Computed values

1. In2GaAl2Sb5 (I-4m2): PET-MAD-S 1.6 (machine-learned potential) bulk modulus B 46 GPa
2. tungsten aluminum oxide WAlO$_{4}$ (#12), ε$_{biax}$ = -2% in the (001) plane: DD-r2SCANH (remark: doubtful: the step to a band edge, which was taken from another method's bands, may not hold here) calculated E$_{gap}$ 2.9 eV
3. anti-K2NiF4-type Ca$_{4}$Bi$_{2}$O, +4.5% shear, axes [100] and [001]: r²SCAN minimum optical phonon frequency ω$_{min}$ at the Γ point (imaginary modes negative) 53.86 cm⁻¹
4. titanium tantalum niobium carbide TiTa$_{2}$NbC$_{4}$ (#123): mBEEF atomic volume 11 Å^3/atom
5. F6 K2 Na1 Rh1 (Fm-3m, no. 225): GGA-PBEsol calculated E$_{gap}$ 2.0 eV
6. CrSiTe3 (R-3), +2.4% uniaxial strain along [1-100], other dimensions held: PBEsol+DMFT long-time d-shell moment in the paramagnet (maximum over sites) 3.477 Bohr magnetons, largest equal-time local magnetic moment of any d shell 3.669 Bohr magnetons
7. barium titanium lead oxide Ba$_{2}$TiPbO$_{6}$ (#38): r²SCAN formation energy -2.7 eV/atom
8. BaAuSi$_{2}$Ge (#107): rev-vdW-DF2 (remark: doubtful: it includes the strain energy of another functional's geometry) formation energy -0.4 eV/atom
9. gamma''-NbNi3 (I4/mmm), -1% uniaxial strain along [001]: PET-OMat-S (machine-learned potential) (remark: without LO-TO splitting) maximum zone-center phonon frequency (no LO-TO splitting) 243 cm⁻¹
10. NbVFe (Imma), +2.4% biaxial strain in the (010) plane, other dimensions held: r²SCAN (remark: doubtful; without LO-TO splitting) maximum zone-center phonon frequency (no LO-TO splitting) 368 cm⁻¹
11. Ga5P2As2Sb (R3m), at 6 GPa: HSE calculated E$_{gap}$ 0.8 eV
12. RbMgBi intermetallic (#129), (110)-plane biaxial strain: -2.25%, cell clamped out of plane: B1WC (remark: without LO-TO splitting) maximum zone-center phonon frequency (no LO-TO splitting) 256 cm⁻¹
13. rubidium potassium sodium antimonide RbKNaSb (#186): DFT-LDA calculated lowest direct bandgap 0.475 eV
14. cesium gold bromide Cs$_{2}$AuBr (#225): PET-MAD-S 1.6 (machine-learned potential) longitudinal wave speed c$_{L}$ in a polycrystal 2.097 km/s, transverse elastic wave velocity in the polycrystal 1.210 km/s, Θ$_{D}$ (elastic) 117.0 K
15. copper rhodium sulfide CuRhS$_{2}$ (#166): HSE formation energy -0.6 eV/atom
16. magnesium cadmium mercury sulfide Mg$_{2}$CdHg$_{4}$S$_{7}$ (#160), ε$_{biax}$ = +1% in the (0001) plane: HSE calculated lowest direct bandgap 1.079 eV, total energy per atom referenced to zero strain 1.610 meV per atom, average of the two in-plane principal stresses (tension taken as positive) 1.031 GPa